DFT results

We ran LDA on a (110) surface slab of HfSnS4 (approximately 8 Å thick, {100} in cubic notation, with tellurium replacing the outermost sulfur) and found that its ionisation energy is 5.80 eV. Measurements on bulk AgGaSe2 (I-42d) find a band gap of 1.83 eV. When a chalcopyrite AgGaSe2(110) slab (I-42d) (d_slab = 8.4 Å) is calculated with HSE06@PBE, the computed minimum direct band gap is 2.404 eV. We ran GGA-PBEsol on ordered Al0.75Ga0.25As (P-43m) and found that its formation energy from the elements is -0.40 eV per atom. When PtCoNi2Al4 (P4mm) is calculated with GGA-PBE, the magnetic moment per atom is 0.06 μ_B/atom. We ran GGA-PBE on PdNi (R-3m) and found that its volume per atom is 13.3 Å3/atom. When a rhombohedral In2O3(0001) slab (d_slab = 4.9 Å) is calculated with PBE+D3(BJ) (remark: doubtful: it includes the strain energy of another functional's geometry), the surface energy γ is 1.39 J/m2. When a CuPt-type In0.5Ga0.5As(11-20) slab (d_slab = 6.3 Å) is calculated with PBE+D3, the ionisation energy is 4.98 eV. When ZrMoSe2Te2 (Pm) is calculated with PET-OMAD-S (machine-learned potential) (remark: doubtful: it includes the strain energy of another functional's geometry), the formation energy from the elements is -0.67 eV per atom. When a sheet of Al3BN4 is calculated with PBE+D3, the max. Γ phonon freq. (computed cell) is 1034 cm-1. When a nanosheet of In5GaTe6 is calculated with GGA-PBEsol, the conduction band minimum below the vacuum level is 3.87 eV. We ran GGA-PBE on the (110) surface of B2 MgLa (Pm-3m) (16.8 Å film) and found that its average nearest-neighbor distance ⟨d_NN⟩ is 3.392 angstrom, its slab thickness between the outermost nuclei is 13.88 angstrom and its shortest interatomic distance is 3.345 angstrom. When a Se substitutional on As (site 2 of 2) in Ga3P2As (Cm) (site fraction 1/6) is calculated with revPBE+D3(BJ), the computed largest spacing between adjacent energy levels near the Fermi level is 1.252 eV and the computed occupied-unoccupied gap is 0.000 eV.